Computed values

singly coordinated O bonded to one Hf near the a-HfO2/monolayer WSe2 interface, within non-crystalline HfO2, 1.3 Å from interface no. 1
functional: TASK
remark: one site in one model; one charge is only metastable; includes a wider rearrangement of the stack; the same calculation in HSE06 missed its lab check
transition level above valence band of monolayer WSe2 (+1/-1): -0.11 eV

vacant O site near the amorphous Al2O3/monolayer WSe2 interface, interface 2, depth 2.1 Å into a-Al2O3, 3 aluminum neighbors
functional: HSE06+D3(BJ)
remark: one site in one model; one charge is only metastable; this method missed its lab check
transition level above valence band of monolayer WSe2 (+1/0): -0.39 eV
transition level below conduction band of monolayer WSe2 (+1/0): 2.14 eV
transition level above valence band of amorphous Al2O3 (+1/0): 1.85 eV
transition level below conduction band of amorphous Al2O3 (+1/0): 3.59 eV